a free-standing (101) film of 8 cation layers cut from polar orthorhombic (Pca21) HfO2, polar axis c, in-plane lattice relaxed, with areas as cut, with 1 × (OH⁻ added on the positive face and H⁺ added on the negative face) per 36 Å² cell; r²SCAN+rVV10 (remark: not checked against measurements); average metal–oxygen bond distance for O bonded to 2 cations at the negatively poled surface: 1.97 Å; mean Bader charge on O atoms coordinated to 2 cations on the negatively poled surface: -1.25 e; average metal–oxygen bond distance for O bonded to 3 cations at the negatively poled surface: 2.12 Å; mean Bader charge on O atoms coordinated to 3 cations on the negatively poled surface: -1.31 e; ⟨d(M–OH)⟩ for μ_2-OH on the P− face: 2.20 Å; average net Bader charge of 2-fold cation-coordinated OH at the negative polar surface: -0.70 e